Calculated properties

* monoclinic Hf₅ZrN₅ in C2/m, monoclinic, single rhodium impurity atom: r2SCAN solution energy of Rh 1.97 eV, ΔH_sol(Rh) at saturation 3.57 eV, relaxation volume of the Rh solute -2.2 Å^3